When Sc2S2Te(010) surface (#71) (5.1 Å thin film) is calculated with HSE06, the electron affinity is 3.50 eV. We ran PBEsol on Zr3NbGa2C2 (#156) and found that its elastic constant C33 is 240.7 GPa, its elastic constant C44 is 105.2 GPa, its Poisson's ratio (Hill average) is 0.234, its longitudinal speed of sound in a polycrystal is 6.311 km/s, its transverse speed of sound in a polycrystal is 3.721 km/s and its elastic Debye temperature is 488.1 K. We ran MACE-MPA-0 (machine-learned potential) on NaLuO2 (#166) and found that its formation energy is -3.04 eV per atom. We ran r2SCAN+D3(BJ) on a sheet of Ga6Se5S (#8) (thickness of 2 layers) (remark: doubtful) and found that its ionization energy is 5.82 eV. When a neutral Si vacancy (next to 2 Ni and 1 Si) in Sr2NiSi3 (Pmm2) (24-atom cell) is calculated with HSE06, the density of states within about 0.4 eV of the Fermi level is 0.305 states/eV per atom. We ran r2SCAN+D3(BJ)-ATM on a neutral vacant sodium site (Va_Na) (8-fold site) in monoclinic Na3AlF6 (40-atom supercell, referenced to the pure elements) (remark: doubtful: it includes the strain energy of another functional's geometry) and found that its formation energy is 7.31 eV. We ran r²SCAN on a (10-10) film of CoPd (parent-cubic {211} orientation, thickness of about 9 Å, with replacement of the outermost palladium by iridium) and found that its work function is 4.90 eV. We ran HSE06 on a neutral vacant sulfur site (Va_S) (site 3 of 4) in ordered CdS0.5Te0.5 (#160) (48-atom supercell, referenced to the pure elements) (remark: doubtful: it includes the strain energy of another functional's geometry) and found that its formation energy is 2.93 eV. When a sheet of Zr2NbTe6 (#12) (thickness of 2 layers) is calculated with LDA, the density of states within about 0.2 eV of the Fermi level is 0.536 states/eV per atom. We ran PBEsol on the (11-20) surface of RuTlF6 (R-3m) (7.7 Å film) and found that its mean distance to the nearest neighbour is 1.983 Å, its distance between the film's outermost nuclei is 6.612 Å and its shortest distance between two atoms is 1.842 Å. When SrB2SnS6 (#2) is calculated with CAM-B3LYP, the calculated band gap is 4.96 eV. When a neutral vacant oxygen site (Va_O) (next to 2 Co and 1 Ni) in Co3NiO8 (#166) (24-atom supercell, referenced to the pure elements) is calculated with LDA (remark: doubtful: it includes the strain energy of another functional's geometry), the formation energy is 2.63 eV.